DFT results

Q: What does DFT-r2SCAN give for an O atom (bonded to 2 In and 1 Zn; 3.20 Å from the defect) at two interstitial H from a split H2 (charge 0; as one H on metal and a hydroxyl; the metals nearest to either H are Zn at 1.7 Å, In at 2.1 Å, In at 2.6 Å, In at 2.8 Å and In at 2.9 Å) in amorphous In-Zn-O with In:Zn = 2:1 (remark: not checked against measurements; a learned potential made the glass; with the core hole its sign may differ)?
A: The O 1s binding energy shift without final-state effects, relative to the O average in the defect-free film is -0.03 eV and the O 1s binding energy shift in the initial-state approximation, relative to the same atom without the defect is 0.07 eV.

Task: estimate the DFT-r2SCAN result for an O atom (bonded to 3 Ga; 2.04 Å from the defect) at interstitial H (charge -1; as a hydroxyl; nearest metals Ga at 2.3 Å, Ga at 2.8 Å, Ga at 2.8 Å, Ga at 2.8 Å and Ga at 3.2 Å) in amorphous In-Ga-O with In:Ga = 1:5 (remark: not checked against measurements; a learned potential made the glass; the structure isn't a minimum in HSE06; metals trap two of the electrons, and in HSE06 such forms are almost never as stable as charge +1; without the cell's charged background, about 0.2 eV higher per unit of positive charge; with the core hole its sign may differ).
Answer: O 1s binding energy shift without final-state effects, relative to the O average in the defect-free film -0.53 eV and O 1s binding energy shift in the initial-state approximation, relative to the same atom without the defect -0.18 eV

Q: What does DFT-r2SCAN give for an O atom (bonded to 2 Ga and 1 Zn; 3.12 Å from the defect) at an O vacancy (charge +2; the missing O was bonded to 1 Ga and 2 Zn; nearest metals Ga at 2.2 Å, Zn at 2.4 Å, Zn at 2.6 Å, Ga at 3.2 Å and Ga at 3.5 Å) in amorphous 1:4:1 indium-gallium-zinc oxide (remark: not checked against measurements; a learned potential made the glass; includes a lasting rearrangement of the glass; without the cell's charged background, about 0.2 eV higher per unit of positive charge; with the core hole its sign may differ)?
A: The O 1s binding energy shift without final-state effects, relative to the O average in the defect-free film is 0.08 eV and the O 1s binding energy shift in the initial-state approximation, relative to the same atom without the defect is 0.29 eV.

Task: estimate the DFT-r2SCAN result for an O atom (bonded to 4 Zn; 3.32 Å from the defect) at interstitial H (charge -1; as a hydroxyl; nearest metals Zn at 2.3 Å, Zn at 2.3 Å, Zn at 2.4 Å, Zn at 2.6 Å and Zn at 2.9 Å) in amorphous Ga-Zn-O with Ga:Zn = 1:5 (remark: not checked against measurements; a learned potential made the glass; it may ionize in a larger cell; metals trap two of the electrons, and in HSE06 such forms are almost never as stable as charge +1; includes a lasting rearrangement of the glass; without the cell's charged background, about 0.2 eV higher per unit of positive charge; with the core hole its sign may differ).
Answer: O 1s binding energy shift without final-state effects, relative to the O average in the defect-free film -0.26 eV and O 1s binding energy shift in the initial-state approximation, relative to the same atom without the defect 0.05 eV

Task: estimate the DFT-r2SCAN result for an O vacancy holding one H (charge +1) in amorphous InGaZnO4 of low density (4.75 g/cm³) (remark: not checked against measurements; a learned potential made the glass; without the cell's charged background, about 0.2 eV higher per unit of positive charge; with the core hole its sign may differ; some sites include a lasting rearrangement of the glass).
Answer: O 1s core-level shift ΔEB in the initial-state approximation, averaged over all O within 4 Å of the defect and referenced to those atoms without the defect (mean value for 24 sites) 0.17 eV, initial-state O 1s binding energy shift (averaged over O atoms within 4 Å of the defect, relative to the same atoms in the defect-free structure, minimum of 24 sites) -0.10 eV and initial-state ΔEB(O 1s) (mean for the defect's O neighbors within 4 Å, referenced to the same atoms in the defect-free cell, highest of 24 sites) 0.38 eV

Q: What does DFT-r2SCAN give for an O atom (bonded to 2 Ga and 1 Zn; 2.97 Å from the defect) at an O vacancy holding two H (charge 0; as two H on metals; the missing O was bonded to 2 Ga and 1 Zn; nearest metals Ga at 1.7 Å, Ga at 2.9 Å, Ga at 3.1 Å, Zn at 3.6 Å and Ga at 3.7 Å) in amorphous Ga-Zn-O with Ga:Zn = 1:1 (remark: not checked against measurements; a learned potential made the glass; includes a lasting rearrangement of the glass; with the core hole its sign may differ)?
A: The O 1s binding energy shift without final-state effects, relative to the O average in the defect-free film is -0.29 eV and the O 1s binding energy shift in the initial-state approximation, relative to the same atom without the defect is -0.15 eV.

Task: estimate the DFT-r2SCAN result for an O atom (bonded to 1 In and 3 Zn; 3.97 Å from the defect) at interstitial H (charge -1; as a hydroxyl; nearest metals Zn at 2.5 Å, In at 2.5 Å, Zn at 2.6 Å, In at 2.7 Å and Zn at 2.7 Å) in amorphous In-Zn-O with In:Zn = 1:3 (remark: not checked against measurements; a learned potential made the glass; it may ionize in a larger cell; metals trap two of the electrons, and in HSE06 such forms are almost never as stable as charge +1; without the cell's charged background, about 0.2 eV higher per unit of positive charge; with the core hole its sign may differ).
Answer: O 1s binding energy shift without final-state effects, relative to the O average in the defect-free film 0.32 eV and O 1s binding energy shift in the initial-state approximation, relative to the same atom without the defect 0.22 eV

Task: estimate the DFT-r2SCAN result for an O atom (bonded to 2 In and 1 Zn; 3.49 Å from the defect) at an O vacancy with one H 3.1 Å away (charge -1; as H on metal; the missing O was bonded to 1 In, 1 Ga and 2 Zn; the metals nearest to the vacant site are In at 1.7 Å, In at 2.1 Å, Zn at 2.2 Å, Ga at 2.7 Å and Zn at 3.2 Å) in amorphous 1:1:2 indium-gallium-zinc oxide (remark: not checked against measurements; a learned potential made the glass; metals trap two of the electrons, and in HSE06 such forms are almost never as stable as charge +1; includes a lasting rearrangement of the glass; without the cell's charged background, about 0.2 eV higher per unit of positive charge; with the core hole its sign may differ).
Answer: O 1s binding energy shift without final-state effects, relative to the O average in the defect-free film -0.17 eV and O 1s binding energy shift in the initial-state approximation, relative to the same atom without the defect -0.23 eV

Task: estimate the DFT-r2SCAN result for an O atom (bonded to 2 Ga and 1 Zn; 2.82 Å from the defect) at an O vacancy (charge 0; the missing O was bonded to 2 Ga and 1 Zn; nearest metals Ga at 1.4 Å, Ga at 1.5 Å, Zn at 2.1 Å, Zn at 3.1 Å and Ga at 3.1 Å) in amorphous Ga-Zn-O with Ga:Zn = 2:1 (remark: not checked against measurements; a learned potential made the glass; with the core hole its sign may differ).
Answer: O 1s binding energy shift without final-state effects, relative to the O average in the defect-free film -0.12 eV and O 1s binding energy shift in the initial-state approximation, relative to the same atom without the defect -0.15 eV

Q: What does DFT-r2SCAN give for an O atom (bonded to 2 Ga and 1 Zn; to 2 Ga and 2 Zn without the defect; 3.25 Å from the defect) at an O vacancy (charge +2; the missing O was bonded to 1 Ga and 2 Zn; nearest metals Zn at 1.9 Å, Ga at 2.2 Å, Zn at 2.6 Å, Ga at 3.2 Å and Ga at 3.9 Å) in amorphous Ga-Zn oxide (Ga:Zn = 1:2) (remark: not checked against measurements; a learned potential made the glass; includes a lasting rearrangement of the glass; without the cell's charged background, about 0.2 eV higher per unit of positive charge; with the core hole its sign may differ)?
A: The O 1s binding energy shift without final-state effects, relative to the O average in the defect-free film is -0.18 eV and the O 1s binding energy shift in the initial-state approximation, relative to the same atom without the defect is 0.09 eV.

Task: estimate the DFT-r2SCAN result for an O atom (bonded to 3 Ga; 3.98 Å from the defect) at an O vacancy (charge 0; the missing O was bonded to 3 Ga; nearest metals Ga at 1.6 Å, Ga at 1.7 Å, Ga at 2.3 Å, Ga at 3.2 Å and Ga at 3.3 Å) in amorphous Ga-Zn oxide (Ga:Zn = 5:1) (remark: not checked against measurements; a learned potential made the glass; includes a lasting rearrangement of the glass; with the core hole its sign may differ).
Answer: O 1s binding energy shift without final-state effects, relative to the O average in the defect-free film -0.03 eV and O 1s binding energy shift in the initial-state approximation, relative to the same atom without the defect 0.00 eV

Q: What does DFT-r2SCAN give for an O atom (bonded to 3 In; 3.07 Å from the defect) at an O vacancy (charge 0; the missing O was bonded to 1 In and 2 Ga; nearest metals In at 1.5 Å, Ga at 1.9 Å, In at 3.2 Å, Ga at 3.2 Å and Ga at 3.4 Å) in amorphous In-Ga-O with In:Ga = 2:1 (remark: not checked against measurements; a learned potential made the glass; includes a lasting rearrangement of the glass; with the core hole its sign may differ)?
A: The O 1s binding energy shift without final-state effects, relative to the O average in the defect-free film is -0.31 eV and the O 1s binding energy shift in the initial-state approximation, relative to the same atom without the defect is -0.07 eV.

Q: What does DFT-r2SCAN give for an O atom (bonded to 3 In; 2.85 Å from the defect) at an O vacancy holding one H (charge +1; as H on metal; the missing O was bonded to 4 In; nearest metals In at 2.0 Å, In at 2.3 Å, In at 2.5 Å, In at 2.9 Å and Zn at 3.4 Å) in amorphous In-Zn oxide (In:Zn = 5:1) (remark: not checked against measurements; a learned potential made the glass; without the cell's charged background, about 0.2 eV higher per unit of positive charge; with the core hole its sign may differ)?
A: The O 1s binding energy shift without final-state effects, relative to the O average in the defect-free film is -0.30 eV and the O 1s binding energy shift in the initial-state approximation, relative to the same atom without the defect is 0.05 eV.

Q: What does DFT-r2SCAN give for an O atom (bonded to 1 In and 2 Ga; 3.97 Å from the defect) at an O vacancy holding one H (charge +1; as H on metal; the missing O was bonded to 1 In, 1 Ga and 2 Zn; nearest metals Zn at 1.9 Å, Zn at 2.0 Å, Ga at 2.1 Å, In at 2.4 Å and In at 3.3 Å) in amorphous 2:3:1 indium-gallium-zinc oxide (remark: not checked against measurements; a learned potential made the glass; without the cell's charged background, about 0.2 eV higher per unit of positive charge; with the core hole its sign may differ)?
A: The O 1s binding energy shift without final-state effects, relative to the O average in the defect-free film is 0.02 eV and the O 1s binding energy shift in the initial-state approximation, relative to the same atom without the defect is -0.03 eV.

Q: What does DFT-r2SCAN give for an O atom (bonded to 3 In; to 4 In without the defect; 3.56 Å from the defect) at interstitial H (charge -1; as a hydroxyl; nearest metals In at 2.5 Å, In at 2.6 Å, In at 2.8 Å, In at 2.9 Å and In at 3.3 Å) in am-In2O3 (remark: not checked against measurements; a learned potential made the glass; it may ionize in a larger cell; metals trap two of the electrons, and in HSE06 such forms are almost never as stable as charge +1; without the cell's charged background, about 0.2 eV higher per unit of positive charge; with the core hole its sign may differ)?
A: The O 1s binding energy shift without final-state effects, relative to the O average in the defect-free film is -0.54 eV and the O 1s binding energy shift in the initial-state approximation, relative to the same atom without the defect is -0.43 eV.

Q: What does DFT-r2SCAN give for an O atom (bonded to 3 Ga; 2.78 Å from the defect) at an O vacancy (charge +2; the missing O was bonded to 3 Ga; nearest metals Ga at 1.6 Å, Ga at 2.5 Å, Ga at 2.7 Å, Ga at 3.2 Å and Ga at 3.3 Å) in am-Ga2O3 (remark: not checked against measurements; a learned potential made the glass; without the cell's charged background, about 0.2 eV higher per unit of positive charge; with the core hole its sign may differ)?
A: The O 1s binding energy shift without final-state effects, relative to the O average in the defect-free film is 0.48 eV and the O 1s binding energy shift in the initial-state approximation, relative to the same atom without the defect is -0.13 eV.

Task: estimate the DFT-r2SCAN result for an O atom (bonded to 1 In and 3 Ga; to 3 Ga without the defect; 2.56 Å from the defect) at interstitial H (charge -1; as a hydroxyl; nearest metals Ga at 2.5 Å, Ga at 2.6 Å, Ga at 2.6 Å, In at 2.8 Å and In at 2.8 Å) in amorphous 3:2:1 indium-gallium-zinc oxide (remark: not checked against measurements; a learned potential made the glass; it may ionize in a larger cell; metals trap two of the electrons, and in HSE06 such forms are almost never as stable as charge +1; includes a lasting rearrangement of the glass; without the cell's charged background, about 0.2 eV higher per unit of positive charge; with the core hole its sign may differ).
Answer: O 1s binding energy shift without final-state effects, relative to the O average in the defect-free film 0.44 eV and O 1s binding energy shift in the initial-state approximation, relative to the same atom without the defect 0.17 eV

Task: estimate the DFT-r2SCAN result for an O atom (bonded to 1 In and 4 Zn; to 1 In and 3 Zn without the defect; 3.00 Å from the defect) at interstitial H (charge -1; as H on metal; nearest metals Zn at 1.8 Å, Ga at 1.8 Å, Zn at 2.2 Å, Zn at 2.5 Å and Zn at 2.7 Å) in amorphous In-Ga-Zn oxide (In:Ga:Zn = 1:1:4) (remark: not checked against measurements; a learned potential made the glass; usually not the lowest form at this charge; without the cell's charged background, about 0.2 eV higher per unit of positive charge; with the core hole its sign may differ).
Answer: O 1s binding energy shift without final-state effects, relative to the O average in the defect-free film -0.22 eV and O 1s binding energy shift in the initial-state approximation, relative to the same atom without the defect -0.08 eV

Q: What does DFT-r2SCAN give for an O atom (bonded to 1 In, 1 Ga and 1 Zn; 2.75 Å from the defect) at an O vacancy holding one H (charge +1; as H on metal; the missing O was bonded to 1 In and 2 Ga; nearest metals Ga at 1.8 Å, In at 2.3 Å, Zn at 2.8 Å, Zn at 2.8 Å and Zn at 3.1 Å) in amorphous In-Ga-Zn oxide (In:Ga:Zn = 1:2:1) (remark: not checked against measurements; a learned potential made the glass; without the cell's charged background, about 0.2 eV higher per unit of positive charge; with the core hole its sign may differ)?
A: The O 1s binding energy shift without final-state effects, relative to the O average in the defect-free film is -0.06 eV and the O 1s binding energy shift in the initial-state approximation, relative to the same atom without the defect is -0.05 eV.

Task: estimate the DFT-r2SCAN result for an O atom (bonded to 1 In and 3 Zn; 2.69 Å from the defect) at an O vacancy (charge +2; the missing O was bonded to 1 In and 3 Zn; nearest metals Zn at 2.4 Å, Zn at 2.5 Å, Zn at 2.7 Å, Zn at 3.1 Å and In at 3.1 Å) in amorphous In-Zn-O with In:Zn = 1:5 (remark: not checked against measurements; a learned potential made the glass; includes a lasting rearrangement of the glass; without the cell's charged background, about 0.2 eV higher per unit of positive charge; with the core hole its sign may differ).
Answer: O 1s binding energy shift without final-state effects, relative to the O average in the defect-free film 0.27 eV and O 1s binding energy shift in the initial-state approximation, relative to the same atom without the defect 0.22 eV

Task: estimate the DFT-r2SCAN result for an O atom (bonded to 1 Ga and 3 Zn; 3.82 Å from the defect) at an O vacancy (charge +2; the missing O was bonded to 4 Zn; nearest metals Zn at 2.1 Å, Zn at 2.6 Å, Zn at 2.8 Å, Zn at 2.9 Å and Ga at 3.5 Å) in amorphous 1:3:6 indium-gallium-zinc oxide (remark: not checked against measurements; a learned potential made the glass; without the cell's charged background, about 0.2 eV higher per unit of positive charge; with the core hole its sign may differ).
Answer: O 1s binding energy shift without final-state effects, relative to the O average in the defect-free film 0.83 eV and O 1s binding energy shift in the initial-state approximation, relative to the same atom without the defect 0.45 eV

Q: What does DFT-r2SCAN give for an O atom (neighbours Zn at 1.99 Å (which has 4 O), Zn at 1.99 Å (3 O), Zn at 2.01 Å (4 O), In at 2.29 Å (6 O); 2.37 Å from the defect) at an O vacancy holding two H (charge 0; as two H on metals; the missing O was bonded to 4 Zn; nearest metals Zn at 1.9 Å, Zn at 1.9 Å, Zn at 1.9 Å, Zn at 2.2 Å and Ga at 3.5 Å) in amorphous 5:1:6 indium-gallium-zinc oxide (remark: not checked against measurements; a learned potential made the glass; with the core hole its sign may differ)?
A: The O 1s binding energy shift without final-state effects, relative to the O average in the defect-free film is 0.47 eV and the O 1s binding energy shift in the initial-state approximation, relative to the same atom without the defect is 0.60 eV.

Task: estimate the DFT-r2SCAN result for an O atom (bonded to 1 In and 3 Zn; 3.39 Å from the defect) at interstitial H (charge +1; as a hydroxyl; nearest metals In at 2.6 Å, Zn at 2.6 Å, In at 2.6 Å, In at 2.7 Å and In at 3.2 Å) in amorphous In-Zn-O with In:Zn = 1:1 (remark: not checked against measurements; a learned potential made the glass; without the cell's charged background, about 0.2 eV higher per unit of positive charge; with the core hole its sign may differ).
Answer: O 1s binding energy shift without final-state effects, relative to the O average in the defect-free film 0.12 eV and O 1s binding energy shift in the initial-state approximation, relative to the same atom without the defect -0.09 eV

Task: estimate the DFT-r2SCAN result for an O atom (bonded to 2 In and 2 Ga; 2.86 Å from the defect) at interstitial H (charge +1; as a hydroxyl; nearest metals Ga at 2.5 Å, Ga at 2.5 Å, Ga at 3.3 Å, Zn at 3.4 Å and Ga at 3.5 Å) in amorphous 1:3:2 indium-gallium-zinc oxide (remark: not checked against measurements; a learned potential made the glass; without the cell's charged background, about 0.2 eV higher per unit of positive charge; with the core hole its sign may differ).
Answer: O 1s binding energy shift without final-state effects, relative to the O average in the defect-free film 0.40 eV and O 1s binding energy shift in the initial-state approximation, relative to the same atom without the defect -0.07 eV

Task: estimate the DFT-r2SCAN result for an O atom (bonded to 2 In and 2 Ga; 2.54 Å from the defect) at an O vacancy holding one H (charge +1; as H on metal; the missing O was bonded to 1 In and 2 Ga; nearest metals Ga at 1.9 Å, In at 2.2 Å, Ga at 2.4 Å, Ga at 2.9 Å and Ga at 3.5 Å) in amorphous In-Ga-O with In:Ga = 1:1 (remark: not checked against measurements; a learned potential made the glass; without the cell's charged background, about 0.2 eV higher per unit of positive charge; with the core hole its sign may differ).
Answer: O 1s binding energy shift without final-state effects, relative to the O average in the defect-free film 0.82 eV and O 1s binding energy shift in the initial-state approximation, relative to the same atom without the defect 0.14 eV

Q: What does DFT-r2SCAN give for an O atom (bonded to 2 In and 1 Zn; 2.76 Å from the defect) at interstitial H (charge +1; as a hydroxyl; nearest metals Zn at 2.4 Å, Zn at 2.5 Å, Zn at 2.6 Å, In at 2.7 Å and Zn at 3.0 Å) in amorphous In-Zn-O with In:Zn = 1:2 (remark: not checked against measurements; a learned potential made the glass; without the cell's charged background, about 0.2 eV higher per unit of positive charge; with the core hole its sign may differ)?
A: The O 1s binding energy shift without final-state effects, relative to the O average in the defect-free film is 0.02 eV and the O 1s binding energy shift in the initial-state approximation, relative to the same atom without the defect is 0.10 eV.

Q: What does DFT-r2SCAN give for an O atom (bonded to 4 In; 2.83 Å from the defect) at an O vacancy holding one H (charge +1; as H on metal; the missing O was bonded to 4 In; nearest metals In at 1.9 Å, In at 2.3 Å, In at 2.6 Å, In at 2.8 Å and In at 3.3 Å) in amorphous In-Ga oxide (In:Ga = 3:1) (remark: not checked against measurements; a learned potential made the glass; without the cell's charged background, about 0.2 eV higher per unit of positive charge; with the core hole its sign may differ)?
A: The O 1s binding energy shift without final-state effects, relative to the O average in the defect-free film is 0.04 eV and the O 1s binding energy shift in the initial-state approximation, relative to the same atom without the defect is 0.04 eV.

Task: estimate the DFT-r2SCAN result for an O atom (bonded to 2 In and 2 Zn; to 2 In and 1 Zn without the defect; 2.78 Å from the defect) at interstitial H (charge -1; as a hydroxyl; nearest metals Zn at 2.2 Å, In at 2.4 Å, In at 2.6 Å, Zn at 2.7 Å and Zn at 2.8 Å) in amorphous 2:1:3 indium-gallium-zinc oxide (remark: not checked against measurements; a learned potential made the glass; it may ionize in a larger cell; metals trap two of the electrons, and in HSE06 such forms are almost never as stable as charge +1; without the cell's charged background, about 0.2 eV higher per unit of positive charge; with the core hole its sign may differ).
Answer: O 1s binding energy shift without final-state effects, relative to the O average in the defect-free film -0.33 eV and O 1s binding energy shift in the initial-state approximation, relative to the same atom without the defect -0.57 eV